Task: estimate the HSE06 result for interstitial lutetium in scheelite lutetium orthovanadate (remark: further charges may be stable).
Answer: triple donor level (3+/2+) above E_v 2.30 eV, triple donor level (3+/2+) below E_c 1.87 eV, transition level (2+/0) above E_v 2.77 eV and transition level (2+/0) below E_c 1.41 eV

Q: What does r2SCAN with HSE06 band edges give for Tm on Sm's site in CsSm(CO3)2 in C2/c (remark: 4f levels left out)?
A: The donor level (+/0) above E_v is 1.15 eV and the donor level (+/0) below E_c is 4.89 eV.

Task: estimate the HSE06 result for a vacant oxygen site in monoclinic ScSr2SbO6 (Wyck. 4e, frac. coords [0.31, 0.23, 0.03]) (remark: further charges may be stable).
Answer: transition level (2+/0) above E_v 2.66 eV and transition level (2+/0) below E_c 3.05 eV

Task: estimate the r2SCAN with HSE06 band edges result for sulfur on the fluorine site in β-yttrium trifluoride (4c site (0.48, 0.25, 0.91)) (remark: further charges may be stable).
Answer: acceptor level (0/-) above E_v 5.25 eV and acceptor level (0/-) below E_c 5.00 eV

Q: What does r2SCAN give for the complex formed by nitrogen on the sulfur site and chlorine on the sulfur site in molybdenite (molybdenum disulphide) in #194?
A: The acceptor level (0/-) above E_v is 1.07 eV.

Task: estimate the r2SCAN+rVV10 with HSE06 band edges result for interstitial Te in HgZnTe2 in P-4m2.
Answer: donor level (+/0) above E_v 0.34 eV and donor level (+/0) below E_c 0.62 eV

Q: What does DD-RSH-CAM give for a vacant tellurium site in rhombohedral Mg4TeSe3 in #160 (remark: further charges may be stable)?
A: The transition level (2+/0) above E_v is 1.44 eV, the transition level (2+/0) below E_c is 1.79 eV, the acceptor level (0/-) above E_v is 3.10 eV and the acceptor level (0/-) below E_c is 0.13 eV.

Task: estimate the HSE06 result for the complex formed by silicon on the hafnium site and nitrogen on the oxygen site in monoclinic hafnia in #14.
Answer: triple donor level (3+/2+) above E_v 2.14 eV, triple donor level (3+/2+) below E_c 3.54 eV, transition level (2+/-) above E_v 2.17 eV and transition level (2+/-) below E_c 3.52 eV

Task: estimate the r2SCAN with HSE06 band edges result for nickel on the zinc site in columbite-type zinc metavanadate.
Answer: double donor level (2+/+) above E_v 0.88 eV, double donor level (2+/+) below E_c 2.62 eV, donor level (+/0) above E_v 1.03 eV and donor level (+/0) below E_c 2.47 eV

Task: estimate the HSE06 result for chlorine on the oxygen site in rhombohedral Al7GaO12 in #148 (Wyckoff position 18f (0.0, 0.16, 0.25)) (remark: further charges may be stable).
Answer: transition level (+/-) above E_v 6.24 eV and transition level (+/-) below E_c 1.21 eV

Q: What does HSE06 give for magnesium on the indium site in rhombohedral GaIn3O6 in #148?
A: The double donor level (2+/+) above E_v is 0.56 eV, the double donor level (2+/+) below E_c is 2.43 eV, the transition level (+/-) above E_v is 0.94 eV and the transition level (+/-) below E_c is 2.06 eV.

Q: What does HSE06 give for nickel on the gallium site in monoclinic GaPoBr in #14?
A: The donor level (+/0) above E_v is 0.09 eV, the donor level (+/0) below E_c is 2.11 eV, the acceptor level (0/-) above E_v is 0.59 eV and the acceptor level (0/-) below E_c is 1.60 eV.

Q: What does r2SCAN with HSE06 band edges give for a vacant lanthanum site in tetragonal Pd2La2O5 in #84 (remark: further charges may be stable)?
A: The triple acceptor level (2-/3-) above E_v is 1.06 eV and the triple acceptor level (2-/3-) below E_c is 1.82 eV.

Task: estimate the r2SCAN with HSE06 band edges result for a vacant indium site in monoclinic GaIn2Cu3Se6 in #5 (2a position with (x, y, z) = (0, 0.5, 0)) (remark: further charges may be stable).
Answer: transition level (+/-) above E_v 0.06 eV, transition level (+/-) below E_c 0.89 eV, double acceptor level (-/2-) above E_v 0.31 eV, double acceptor level (-/2-) below E_c 0.65 eV, triple acceptor level (2-/3-) above E_v 0.59 eV and triple acceptor level (2-/3-) below E_c 0.36 eV

Q: What does HSE06 give for barium on the cesium site in tetragonal CdRb2CsH5 in #140?
A: The donor level (+/0) above E_v is 3.49 eV and the donor level (+/0) below E_c is 0.30 eV.

Q: What does r2SCAN with HSE06 band edges give for O vacancy in BaTe2O6 in Cmcm (site 16h at 0.24 0.11 0.04) (remark: further charges may be stable)?
A: The transition level (2+/0) above E_v is 1.51 eV, the transition level (2+/0) below E_c is 1.82 eV, the transition level (0/2-) above E_v is 2.13 eV and the transition level (0/2-) below E_c is 1.20 eV.